Simulation summary

ZnInGaO4 (R3m), Si on In's site, in the growth that favours it most, with chemical potentials relative to the elements of -3.15 eV for Si and -0.02 eV for In by r2SCAN with HSE06 band edges (remark: not checked against measurements) → defect formation energy at the valence band maximum (q = +1) -0.86 eV, energy of defect formation with the Fermi level at the gap centre 0.65 eV
α-cristobalite SiO2(101) with 4.9 single silanols per nm², etch step (*O)3Si(OCH3) + H2O(g) → (*O)2Si(OCH3)(OH) + *OH (H2O breaking the Si-O back bond), 1.63 nm² cell by transition-state theory on RPBE//r2SCAN+rVV10 (remark: r2SCAN+rVV10 missed its lab check on barriers) → log base 10 of the number of barrier crossings per second per open site from the gas at 25 °C and 1 Torr -24.9, log base 10 of the number of barrier crossings per second per open site from the gas at 250 °C and 1 Torr -13.5, log base 10 of the number of barrier crossings per second per open site from the gas at 600 °C and 1 Torr -7.3, log10 of the rate constant in s⁻¹ for reaction from the adsorbed state at 25 °C -18.8, log10 of the rate constant in s⁻¹ for reaction from the adsorbed state at 250 °C -5.5, log10 of the rate constant in s⁻¹ for reaction from the adsorbed state at 600 °C 1.6